β-Sr2SiO4 (P21/c) was studied in r²SCAN, where its share of the positive part of the expansion at 300 K that modes with a negative Grüneisen parameter cancel, by r2SCAN equals 0.00 %, its mean linear thermal expansion at 300 K in the full quasi-harmonic approximation by r2SCAN equals 11.5 10⁻⁶/K and its mismatch between 5 × 10⁻⁶/K and the mean linear thermal expansion from 300 to 1000 K by r2SCAN equals 7.09 10⁻⁶/K.
The (310) facet of V3Sn (No. 223) was studied in r²SCAN, where its surface energy equals 2.01 J/m².
Ba5Al6O14 (No. 36) was studied in r²SCAN, where its lattice thermal conductivity along a at 300 K by the Boltzmann equation in r2SCAN equals 2.94 W/(m K), its lattice thermal conductivity along b at 300 K by the Boltzmann equation in r2SCAN equals 3.50 W/(m K), its lattice thermal conductivity along c at 300 K by the Boltzmann equation in r2SCAN equals 2.51 W/(m K), its free path beyond which half of the heat is carried at 300 K by the Boltzmann equation in r2SCAN equals 49.9 nm, its mean lattice thermal conductivity with one isotope of each element at 300 K by the Boltzmann equation in r2SCAN equals 2.99 W/(m K) and its share of the heat-carrying phonons' scattering that is by four-phonon collisions at 300 K by the Boltzmann equation in r2SCAN equals 6.0 %.
Within r²SCAN, hafnium disilicide (HfSi2) (No. 180) is found to have an energy of formation of -0.46 eV per atom.
Within phonons at Γ and the response to a field (r2SCAN+rVV10), Tl2Cu2ZrTe4 (No. 21) is found to have a static permittivity, as AMSET was given it of 26.5 and a polar phonon's effective energy of 7 meV.
Within r²SCAN, the (0001) facet of Zr5CSb3 (No. 193) is found to have a surface energy of 1.30 J/m².
The (201) facet of HfZr2Si2 (No. 127) was studied in r²SCAN, where its surface energy equals 2.03 J/m².
Within r²SCAN, Sc3Mg2Tc (No. 164) is found to have a bulk modulus of 76 GPa.
Within r2SCAN+rVV10, Mg3SeS2 (No. 164) (temperature: 300) is found to have a lattice thermal conductivity in its best direction at 300 K by the Boltzmann equation in r2SCAN of 6.58 W/(m K), a mean lattice thermal conductivity with one isotope of each element at 300 K by the Boltzmann equation in r2SCAN of 6.48 W/(m K), a share of the heat-carrying phonons' scattering that is by four-phonon collisions at 300 K by the Boltzmann equation in r2SCAN of 11.0 %, a free path beyond which half of the heat is carried at 300 K by the Boltzmann equation in r2SCAN of 15.1 nm, a lattice thermal conductivity along a at 300 K by the Boltzmann equation in r2SCAN of 6.58 W/(m K) and a lattice thermal conductivity along b at 300 K by the Boltzmann equation in r2SCAN of 6.58 W/(m K).
The (105) facet of Ba2MnZn2Sb2O2 (No. 139) was studied in r²SCAN, where its work function equals 3.06 eV.
1T-germanium(II) iodide was studied in HSE06+D3, where its net moment equals 0.00 μB per atom.
Within r²SCAN, YNiSi2 (No. 63) is found to have a bulk modulus of 131 GPa.
arsenopyrite-type RuSbTe was studied in r²SCAN, where its computed band gap equals 0.69 eV. In the lab, it shows a band gap of 0.5 eV (thermal gap, from data above 500 K, resistivity vs temperature).
Within r2SCAN+rVV10, the (01-1) facet of AgBiP2S6 (No. 2) is found to have an ionization potential of 6.06 eV.
Within r²SCAN, Nb3GaSi (No. 65) is found to have a density of 7.67 g/cm³, an energy above competing phases of 2 meV/atom, a cohesive energy of 5.97 eV/atom and a states at Fermi level of 0.35 per eV per atom.
Within r2SCAN+rVV10, Sc2N (No. 166) is found to have an energy of formation of -1.47 eV per atom.
Within r²SCAN, orthorhombic Y2TiO5 (No. 62) is found to have an electronic permittivity of 4.14.
Within LDA, Cr2B3 (Cmcm) is found to have a shear modulus of 219 GPa and a Young's modulus of 540 GPa.
Ca4GaSn3 (Pmm2) was studied in r²SCAN, where its root-mean-square Fermi velocity equals 5.14 10⁵ m/s, its plasma frequency along a equals 1.96 eV, its plasma frequency along b equals 3.47 eV and its plasma frequency along c equals 0.98 eV.
Within HSE06, Cs2Cu2ZrSe4 (No. 21) is found to have a computed band gap of 2.62 eV.
Within Boltzmann equation in the hybrid HSE06, with Al's mass set to 138.9, Al3O3(PO4) (R3m) (temperature: 300, mass of: Al, mass: 138.9) is found to have a mean lattice thermal conductivity at 300 K by the Boltzmann equation in HSE06, with one element's mass changed of 12.04 W/(m K), a lattice thermal conductivity in its best direction at 300 K by the Boltzmann equation in HSE06, with one element's mass changed of 12.24 W/(m K), a lattice thermal conductivity in its worst direction at 300 K by the Boltzmann equation in HSE06, with one element's mass changed of 11.64 W/(m K), a ratio of the best direction's lattice thermal conductivity to the worst's at 300 K by the Boltzmann equation in HSE06, with one element's mass changed of 1.05, a mean lattice thermal conductivity with one isotope of each element at 300 K by the Boltzmann equation in HSE06, with one element's mass changed of 12.05 W/(m K) and a mean width of the phonons, as a share of their frequency, at 300 K by the Boltzmann equation in HSE06, with one element's mass changed of 1.34 %.
Pt2Bi3Sb (P21) was studied in r²SCAN, where its bulk modulus equals 97 GPa.
Within r²SCAN, Ba3Nb2O8 (No. 148) is found to have a shear modulus of 28 GPa and a Young's modulus of 75 GPa.
TiVP (No. 62) was studied in r²SCAN, where its bulk modulus equals 197 GPa.